| Compound | Space group | Functional | Remark | Result | lab value |
|---|---|---|---|---|---|
| Tm4Rh7Sn6 | Im-3m | DFT-PBE | - | atomic volume 19.6 Å^3/atom | - |
| EuB2O4 | C2/c | DFT-r2SCAN | the magnetic order is undecided | net magnetization 1.00 μ_B/atom | - |
| RuTe2 | Pa-3 | DFT-PBEsol | - | net magnetization 0.00 μ_B/atom | - |
| HfSnO3 | R3m | DFT-HSE06 | - | calculated smallest valence-to-conduction band separation at the same k-point 3.70 eV | - |
| Ba2CuWO6 | I4/mmm | r2SCAN+rVV10 | - | net magnetization 0.00 μ_B/atom | - |
| RbZnSb | P63/mmc | DFT-r2SCAN | - | net magnetization 0.00 μ_B/atom | - |
| LuPt2B | P6222 | DFT-r2SCAN | - | net magnetization 0.00 μ_B/atom | - |
| BaSn2 | P-3m1 | DFT-HSE06 | - | calculated band gap 0.00 eV | - |
| Rb2BaSnTe4 | I-42m | r2SCAN+rVV10, harmonic | - | min. optical phonon freq. at Γ (DFT-r2SCAN, neg. if imag.) 41 cm-1; frequency of the top phonon branch at Γ at the r2SCAN level, ignoring LO-TO splitting 173 cm-1; lowest phonon frequency at cell-doubling wave vectors from r2SCAN (negative values denote imaginary modes) -23 cm-1; r2SCAN imaginary soft-mode frequency (most negative value, 0 if none) -23 cm-1; maximum phonon frequency (r2SCAN) 181 cm-1 | - |
| LiMg2FeO4 | I4/mmm | r2SCAN+U | - | crystal density 4.01 g/cm^3; ΔE vs. competing phases -1 meV/atom | - |
| Nb2FeB2H | P4/mbm | DFT-r2SCAN | - | net magnetization 0.00 μ_B/atom | - |
| K3Na2Th2F13 | Amm2 | DFT-r2SCAN | - | net magnetization 0.00 μ_B/atom | - |
| NiB | I41/amd | DFT-r2SCAN | - | crystal density 7.30 g/cm^3; ΔE vs. competing phases 20 meV/atom; E_coh 5.65 eV per atom; total DOS at the Fermi energy 0.62 per eV per atom | NiB (orthorhombic, Cmcm): density 7.17 g/cm³ (theoretical density from lattice) |
| Sr2Mn3Ti2O10 | Imm2 | DFT-r2SCAN | - | largest atomic magnetic moment 3.76 μB; magnetisation μ0M 0.22 T; absolute DOS spin polarization at EF 32 % | - |
| ScCrS3 | R3c | DFT-r2SCAN | - | largest atomic magnetic moment 2.77 μB; magnetisation μ0M 0.37 T; energy advantage of parallel spin alignment over the best alternative arrangement 8 meV per magnetic atom | - |
| Rb2LiAlF6 | Fm-3m | the Bethe-Salpeter equation (on r2SCAN's bands) | - | S1 exciton binding energy (BSE) 1.583 eV; first bright exciton energy above S1 296 meV; energy of the first non-dark singlet exciton relative to the lowest singlet 296 meV; total oscillator strength of the first bright excitonic transition 16.90 per nm³; oscillator strength f of the lowest-energy bright exciton, maximized over light polarization 16.9 per nm³; exciton singlet–triplet splitting 272.2 meV | - |
| Ca2BeF6 | C2/c | DFT-PBE | - | ΔEf -3.68 eV per atom | - |
| Co2ZnGe | Fm-3m | DFT-PBE | - | crystal density 8.96 g/cm^3; ΔE vs. competing phases 12 meV/atom; E_coh 3.84 eV per atom; total DOS at the Fermi energy 0.37 per eV per atom | - |
| double perovskite LiLa2IrO6 | - | DFT-PBE | - | ΔEf -2.34 eV per atom | - |
| Cs2Sn2Se2S3 | P-43m | DFT-r2SCAN | - | ΔEf -0.89 eV per atom | - |
| C3O2 | Cmc21 | DFT-HSE06 | - | calculated band gap 2.19 eV | - |
| TiSiO4 | I41md | DFT-HSE06 | - | atomic volume 9.0 Å^3/atom | - |
| K2PdBi2 | Cmcm | DFT-PBE | - | ΔEf -0.30 eV per atom | - |
| ZnHfO2F2 | P2/c | r2SCAN+rVV10 | - | calculated band gap 4.56 eV | - |